Computed values

We ran PBEsol on ZrPt2Ag [I4/mmm] and found that its DOS within ~0.4 eV of EF is 0.353 states/eV per atom.